formula & symmetry & case & method & result \\
\hline
Co7In & Fm-3m & at 2.5 GPa & MACE-MPA-0 (machine-learned potential) & average volume per atom 12.0 A^3/atom \\
Ga$_{4}$PAsBiSb & Pm, no. 6 & - & DFT (PBEsol) & average volume per atom 25.6 A^3/atom \\
Cs$_{2}$SnBrCl$_{3}$I$_{2}$ & Aem2, no. 39 & - & DFT (PBEsol) & E$_{form}$ -1.39 eV atom⁻¹ \\
HfSn$_{2}$S$_{5}$Se & Cm, no. 8 & at 0.5 GPa & rev-vdW-DF2 & average electron effective mass 1.01 mₑ \\